Computed values

compound; symmetry; system; method; theoretical band gap E_g [eV]
Ta₅Ru; No. 123; -; DFT (PBEsol); 0.00
Li₂BaSrSb₂; No. 164; (112̄0)-oriented surface, 12.1 Å film; TASK; 2.06